{"compound": "Nb2MgO4", "space_group": "Pm, #6", "method": "DFT-r2SCAN", "magnetic moment per atom [μB per atom]": 0.0}
{"compound": "Hf2MgCaN4", "space_group": "R-3m, #166", "method": "DFT-r2SCAN", "magnetic moment per atom [μB per atom]": 0.0}
{"compound": "CaIn2As2", "space_group": "R-3m", "method": "rev-vdW-DF2", "magnetic moment per atom [μB per atom]": 0.0}
{"compound": "RbPSe2F2", "space_group": "C2/c, #15", "method": "r2SCAN+rVV10", "magnetic moment per atom [μB per atom]": 0.0}
{"compound": "Sm2ONBr", "space_group": "P3m1, #156", "method": "DFT-r2SCAN", "remark": "4f moments left out", "magnetic moment per atom [μB per atom]": 0.0}
{"compound": "CuNaO2", "space_group": "C2/m, #12", "method": "r2SCAN+rVV10", "magnetic moment per atom [μB per atom]": 0.0}
{"compound": "KP8", "space_group": "P-1, #2", "method": "r2SCAN+rVV10", "magnetic moment per atom [μB per atom]": 0.0}
{"compound": "Hg4Cl3", "space_group": "C2/m", "method": "r2SCAN+rVV10", "magnetic moment per atom [μB per atom]": 0.0}
{"compound": "CoTc3Ti2Ge2", "space_group": "P-4m2, #115", "method": "DFT-r2SCAN", "magnetic moment per atom [μB per atom]": 0.0}
{"compound": "KCdF3", "space_group": "P4/mbm", "method": "DFT-r2SCAN", "magnetic moment per atom [μB per atom]": 0.0}
{"compound": "Y2CCl", "space_group": "R-3m", "method": "DFT-r2SCAN", "magnetic moment per atom [μB per atom]": 0.0}
{"compound": "KBaAu2", "space_group": "Fm-3m", "method": "DFT-PBEsol", "magnetic moment per atom [μB per atom]": 0.0}
{"compound": "CsTa2O6H", "space_group": "Cc, #9", "method": "DFT-r2SCAN", "magnetic moment per atom [μB per atom]": 0.0}
{"compound": "Pb9Mo2S4", "space_group": "P-3m1, #164", "method": "r2SCAN+rVV10", "magnetic moment per atom [μB per atom]": 0.0}
{"compound": "SbAsO4", "space_group": "P2_1/m, #11", "method": "DFT-PBEsol", "magnetic moment per atom [μB per atom]": 0.0}
{"compound": "ZnBa2Cl6", "space_group": "I4/mmm, #139", "method": "r2SCAN+rVV10", "magnetic moment per atom [μB per atom]": 0.0}
{"compound": "Sn2SrBa2O7", "space_group": "I4/mmm, #139", "method": "DFT-r2SCAN", "magnetic moment per atom [μB per atom]": 0.0}
{"compound": "Mn3Ti3BP2", "space_group": "P-62m, #189", "method": "DFT-r2SCAN", "magnetic moment per atom [μB per atom]": 0.0}
{"compound": "Fr2PoO3", "space_group": "P-1, #2", "method": "DFT-r2SCAN", "magnetic moment per atom [μB per atom]": 0.0}
{"compound": "ScBr2O6Cl", "space_group": "C2, #5", "method": "DFT-r2SCAN", "magnetic moment per atom [μB per atom]": 0.0}
{"compound": "Sr2ZnBeF8", "space_group": "P21", "method": "DFT-r2SCAN", "magnetic moment per atom [μB per atom]": 0.0}
{"compound": "ZnYCCl", "space_group": "P-3m1, #164", "method": "HSE06+D3", "magnetic moment per atom [μB per atom]": 0.0}
{"compound": "CrCsF7", "space_group": "R3, #146", "method": "r2SCAN+rVV10", "magnetic moment per atom [μB per atom]": 0.0}
{"compound": "CoCuLi2O4", "space_group": "P2/m, #10", "method": "r2SCAN+U", "magnetic moment per atom [μB per atom]": 0.0}
{"compound": "MgZn5O6", "space_group": "Cmmm", "method": "DFT-r2SCAN", "magnetic moment per atom [μB per atom]": 0.0}
{"compound": "SnZn2Au2", "space_group": "I4/mmm, #139", "method": "DFT-r2SCAN", "magnetic moment per atom [μB per atom]": 0.0}
{"compound": "AlTlF4", "space_group": "I4/mcm, #140", "method": "DFT-r2SCAN", "magnetic moment per atom [μB per atom]": 0.0}
{"compound": "AgLuSe2", "space_group": "R3m, #160", "method": "r2SCAN+rVV10", "magnetic moment per atom [μB per atom]": 0.0}
{"compound": "WZn3O6", "space_group": "R-3, #148", "method": "DFT-HSE06", "magnetic moment per atom [μB per atom]": 0.0}
{"compound": "RhTe", "space_group": "P63/mmc", "method": "DFT-r2SCAN", "magnetic moment per atom [μB per atom]": 0.0}
{"compound": "C15 ZrZn2", "space_group": "Fd-3m", "method": "DFT-r2SCAN", "magnetic moment per atom [μB per atom]": 0.4, "measured": "saturation moment per atom = 0.04 μB (0 K, sample A)"}
{"compound": "Li2(NH2)Br", "space_group": "Pmmn", "method": "HSE06+D3", "magnetic moment per atom [μB per atom]": 0.0}